DFT results

As2 Ga1 In5 Sb4 (#5), (100)-oriented surface, 13.4 Å slab
functional: r²SCAN+D3(BJ)-ATM
valence band maximum below the vacuum level: 4.7 eV

S1 Se2 Te2 Zn5 (#119), (100)-oriented surface, 8.2 Å slab
functional: r²SCAN+D4
valence band maximum below the vacuum level: 5.4 eV

Mg1 N2 Zn2 (#164), (10-11)-oriented surface, 10.2 Å slab
functional: PBEsol
valence band maximum below the vacuum level: 3.8 eV

Cd1 Hg4 Se4 Te1 (#119), (100)-oriented surface, 6.6 Å slab
functional: vdW-DF-cx
valence band maximum below the vacuum level: 5.1 eV

CrS2 (R3m), sheet, 2 layers
functional: HISS
valence band maximum below the vacuum level: 6.5 eV

pseudobrookite Sc$_2$TiO$_5$, (001)-oriented surface, 20.0 Å slab
functional: HSE03
valence band maximum below the vacuum level: 8.2 eV

Cu2 Ge1 S2 Se1 (#44), (010)-oriented surface, 5.6 Å slab
functional: r²SCAN
valence band maximum below the vacuum level: 5.0 eV

Mg1 Sb2 Zr1 (#164), (10-10)-oriented surface, 7.1 Å slab
functional: HSE06
remark: doubtful: this k-mesh is coarse for a metal
valence band maximum below the vacuum level: 4.8 eV

Cu2HgSiSeTe3 (Cm), (010) surface, 4.3 Å film
functional: HSEsol
remark: doubtful: the cells may differ in a second way, such as a distortion that only some of them made, so their differences needn't come from the stated change
valence band maximum below the vacuum level: 5.8 eV

In2 S1 Te1, S-site Se in a sheet, sublattice concentration 1/9
functional: r²SCAN+rVV10
remark: doubtful
valence band maximum below the vacuum level: 5.9 eV

K2LaReN4 (I-4), (100) surface, 12.1 Å film
functional: PBEsol
valence band maximum below the vacuum level: 4.1 eV

Pb4GeTe5 (R-3m), (11-20) surface, 4.5 Å film
functional: r²SCAN
valence band maximum below the vacuum level: 4.8 eV

Cl1 Sb1 Te1, 2D sheet
functional: LAK
remark: doubtful
valence band maximum below the vacuum level: 5.6 eV

As3 Ga3 In1 P1 (#160), (11-20)-oriented surface, 6.1 Å slab
functional: SOGGA
valence band maximum below the vacuum level: 5.0 eV

PtN2, (001) film, about 12 Å thick, with As for the outermost N
functional: TM
valence band maximum below the vacuum level: 4.5 eV

C2 Si1 Ti1 (#156), (11-20)-oriented surface, 4.9 Å slab
functional: HSE06
valence band maximum below the vacuum level: 4.6 eV

pyrite-type GeN$_2$, (001)-oriented surface, 4.7 Å slab
functional: N12
valence band maximum below the vacuum level: 5.0 eV

Cs1 I3 Zn1 (#12), (110)-oriented surface, 8.2 Å slab
functional: HSE06
valence band maximum below the vacuum level: 6.7 eV

zirconium(IV) fluoride, neutral F vacancy in a sheet, 40-atom supercell
functional: optB88-vdW
valence band maximum below the vacuum level: 4.0 eV

Cd1 Cl2 S1 Sn1 (#63), 2D sheet, 1-layer slab
functional: LDA
valence band maximum below the vacuum level: 6.4 eV

B2S2O9, sheet
functional: HSE12s
valence band maximum below the vacuum level: 11.3 eV

Cs2 Pd1 Sb2 (#63), (010)-oriented surface, 15.1 Å slab
functional: LAK
valence band maximum below the vacuum level: 2.4 eV

Ca1 O2 Zn1 (#62), (001)-oriented surface, 16.0 Å slab
functional: TM
valence band maximum below the vacuum level: 5.9 eV

Cu1 Nb1 Te2 (#11), (010)-oriented surface, 5.7 Å slab
functional: r²SCAN+SOC
valence band maximum below the vacuum level: 4.6 eV

nickel tungsten oxide (#14), (001)-oriented surface, 5.0 Å slab
functional: HSE06
valence band maximum below the vacuum level: 8.1 eV

F3 In1 Mn1 (#40), (100)-oriented surface, 8.1 Å slab
functional: BEEF-vdW
remark: not the ground state
valence band maximum below the vacuum level: 5.4 eV

orthorhombic calcium metagermanate perovskite, (001)-oriented surface, 7.9 Å slab
functional: r²SCAN
valence band maximum below the vacuum level: 6.4 eV

Be1 Hg1 S2 (#160), (11-20)-oriented surface, 3.7 Å slab
functional: LDA
valence band maximum below the vacuum level: 6.4 eV

HfSn2Se6 (P-31m), sheet, 1 layer
functional: MS2
valence band maximum below the vacuum level: 6.4 eV

Bi1 Lu1 O4 (#13), (001)-oriented surface, 10.8 Å slab
functional: HSE06
valence band maximum below the vacuum level: 8.4 eV

TiSiO4 (P-421m), (001) surface, 5.7 Å film
functional: r²SCAN
valence band maximum below the vacuum level: 7.9 eV

S5 Sc4 Se1 (#12), (010)-oriented surface, 3.7 Å slab
functional: HSE06
valence band maximum below the vacuum level: 6.7 eV